Simulation summary

Crystal & Space group & Functional & Vibrational free energy (50 K) [meV/atom] & Vibrational free energy (100 K) [meV/atom] & Vibrational free energy (200 K) [meV/atom] & Vibrational free energy (298 K) [meV/atom] & Vibrational free energy (600 K) [meV/atom] & Vibrational free energy (1000 K) [meV/atom] \\
\hline
Be2SnSiP4 & #82 & r2SCAN & 63 & 62 & 53 & 37 & -49 & -220 \\
BaCa2Bi2 & #164 & r2SCAN+rVV10 & 18 & 10 & -21 & -63 & -237 & -528 \\
TmCoO3 & Pnma & r2SCAN+U & 71 & 70 & 63 & 48 & -31 & -191 \\
CuBSeS & #24 & r2SCAN & 55 & 53 & 41 & 20 & -82 & -273 \\
MgVO2 & #166 & r2SCAN+U & 70 & 69 & 64 & 52 & -20 & -172 \\
AgBiO2 & #11 & r2SCAN+rVV10 & 45 & 40 & 23 & -5 & -127 & -348 \\
Lu2O3 & R-3c & r2SCAN & 56 & 54 & 43 & 23 & -75 & -262 \\
KNd2CuS4 & #63 & r2SCAN & 30 & 26 & 6 & -24 & -161 & -402 \\
melilite-type Ba2MnGe2O7 & - & r2SCAN+U & 60 & 58 & 44 & 23 & -79 & -271 \\
AgIn(SO4)2 & #12 & r2SCAN & 87 & 84 & 72 & 53 & -36 & -206 \\
Ba2CoF6 & #2 & r2SCAN+U & 38 & 35 & 19 & -8 & -130 & -351 \\
SrAl2S4 & #70 & r2SCAN & 46 & 44 & 30 & 7 & -104 & -309 \\
Bi2Sn2Te5 & P-3m1 & r2SCAN+rVV10 & 13 & 4 & -31 & -77 & -265 & -573 \\
Cu4CdZnSn2S8 & #111 & r2SCAN & 35 & 31 & 12 & -17 & -149 & -382 \\
Y3AlVS7 & #173 & r2SCAN & 41 & 39 & 25 & 1 & -113 & -323 \\
diamond cubic Si & Fd-3m & r2SCAN & 63 & 61 & 54 & 38 & -46 & -214 \\
Sr2NiTeO6 & #14 & r2SCAN+U & 60 & 58 & 47 & 28 & -66 & -248 \\
ordered Sr0.5Ca0.5F2 & #123 & r2SCAN & 43 & 42 & 30 & 8 & -99 & -299 \\
Ba2Bi2O2Se3 & #12 & r2SCAN+rVV10 & 28 & 22 & -3 & -39 & -191 & -451 \\
MnCrVS4 & #8 & r2SCAN & 43 & 41 & 29 & 8 & -100 & -301 \\
Sr2Fe2OSe2F2 & #139 & r2SCAN & 34 & 31 & 13 & -15 & -143 & -372 \\
Ag2CuPO4 & P1 & r2SCAN & 65 & 61 & 45 & 21 & -89 & -290 \\
CuPdO2 & Pmna & r2SCAN & 64 & 63 & 53 & 36 & -52 & -224 \\
Ba3Fe2SnO9 & #164 & r2SCAN+U & 50 & 48 & 36 & 15 & -87 & -281 \\
cubic nickel iodine boracite (Ni3B7O13I) & - & r2SCAN+U & 113 & 112 & 107 & 97 & 39 & -86 \\
BaAl4O7 & #31 & r2SCAN & 84 & 82 & 73 & 59 & -19 & -175 \\
CaIn2O4 & Fd-3m & r2SCAN & 58 & 57 & 47 & 30 & -62 & -241 \\
CoFeF4 & P21/c & r2SCAN+U & 49 & 47 & 36 & 15 & -88 & -282 \\
TiSi2O6 & #15 & r2SCAN & 96 & 95 & 90 & 78 & 14 & -122 \\
Pb2O(SO4) & #12 & r2SCAN & 69 & 65 & 48 & 23 & -88 & -288 \\
Zn2Ni3O8 & #186 & r2SCAN+U & 78 & 77 & 71 & 59 & -12 & -161 \\
Sr3Al2TiO9 & #164 & r2SCAN & 61 & 59 & 50 & 34 & -55 & -228 \\